First-principles data

## Sc6AgIn5 in P2/m, No. 10
r²SCAN results
formation energy: -0.49 eV per atom

## La8As3Te4S in R-3m
r²SCAN+rVV10 results
formation energy: -1.97 eV per atom

## Sc4NiPd3 in P4/mmm
r²SCAN results
formation energy: -0.79 eV per atom

## MgRh2B2 in I4/mmm
r²SCAN results
formation energy: -0.49 eV per atom

## Li2Ba6Pb3(P4O13)2(P2O7)2 in P-1
r²SCAN results
formation energy: -2.66 eV per atom

## Sr2CoTaO6 in C2/m, No. 12
r²SCAN+U results
formation energy: -2.87 eV per atom

## KTlAgBr6 in C2
r²SCAN+rVV10 results
formation energy: -0.77 eV per atom

## Sr3GeSe4 in Pmm2, No. 25
r²SCAN+rVV10 results
formation energy: -1.79 eV per atom

## Ba4InO in I4_1/a, No. 88
r²SCAN results
formation energy: -1.08 eV per atom

## W6Co6C in Fd-3m
r²SCAN results
formation energy: 0.01 eV per atom

## Y8Ge3PS4 in R-3m, No. 166
r²SCAN results
formation energy: -1.82 eV per atom

## La21V8C12Bi7 in Fm-3m, No. 225
r²SCAN results
formation energy: -0.73 eV per atom

## La2Pt4B in P2_1/m, No. 11
r²SCAN results
formation energy: -1.06 eV per atom

## SmNi2P2 in I4/mmm, No. 139
r²SCAN results
formation energy: -1.09 eV per atom

## Sc5Bi2 in Cmcm, No. 63
r²SCAN results
formation energy: -0.55 eV per atom

## SrNi10P6 in Pnma, No. 62
r²SCAN results
formation energy: -0.67 eV per atom

## ordered WMnFeGa0.5Al0.5 in P-4m2, No. 115
r²SCAN results
formation energy: -0.03 eV per atom

## Al4Cr2O9 in P-3c1, No. 165
r²SCAN+U results
formation energy: -3.04 eV per atom

## RbCuZnS2 in Cmme, No. 67
r²SCAN results
formation energy: -0.92 eV per atom

## Ti3V2Ga6 in Pmmn, No. 59
r²SCAN results
formation energy: -0.44 eV per atom

## Ba4BiPBr2 in P2/m
r²SCAN+rVV10 results
formation energy: -1.76 eV per atom

## HfVO4 in I4_1md, No. 109
r²SCAN+U results
formation energy: -3.10 eV per atom

## ScZrIn3 in P2_1/c, No. 14
r²SCAN results
formation energy: -0.41 eV per atom

## LiO2 in P2_1/c, No. 14
r²SCAN results
formation energy: -0.95 eV per atom

## Cu2NiSnSe4 in C2, No. 5
r²SCAN results
formation energy: -0.33 eV per atom

## ordered CdTe0.5S0.5 in R3m, No. 160
r²SCAN+rVV10 results
formation energy: -0.60 eV per atom

## Ti2NiP in P2_1/m, No. 11
r²SCAN results
formation energy: -0.95 eV per atom

## ScNiAl3 in Pnma, No. 62
r²SCAN results
formation energy: -0.58 eV per atom

## Pb2YNpO6 in P21/c
r²SCAN+U results
formation energy: -2.62 eV per atom

## C7H6BrN3O in P-1, No. 2
r²SCAN+rVV10 results
formation energy: -0.16 eV per atom

## Y2PtGa3 in Fmmm, No. 69
r²SCAN results
formation energy: -0.96 eV per atom

## C6H16O4SSn in P-1, No. 2
r²SCAN+rVV10 results
formation energy: -0.44 eV per atom